| Compound | Space group | System | Functional | Calculated band gap [eV] | measured |
|---|---|---|---|---|---|
| orthorhombic AlAs₂B₂P | #44 | - | HSE | 1.29 | - |
| monoclinic BaInPd(001) slab | #12 | 11.4 Å film | HSE | 0.00 | - |
| tetragonal CoCuSn₄(101) slab | #123 | 14.4 Å film | OFR2 | 0.00 | - |
| In2Al3Sb5 | I-4m2 | - | HISS | 1.73 | - |
| tetragonal B₂Nb₂Ti | #127 | - | GGA-PBEsol | 0.00 | - |
| AuGe₂LaPd | - | (100)-oriented film, about 9 Å thick (on the ordered crystal's own axes), with Ag for the outermost Au | HSE | 0.00 | - |
| La2SiBr2 | C2/m | - | LDA | 0.25 | - |
| monoclinic Bi₂Se₃ | #11 | - | HSEsol | 1.47 | Bi2Se3 (tetradymite, R-3m): band gap = 0.27 eV (298 K) |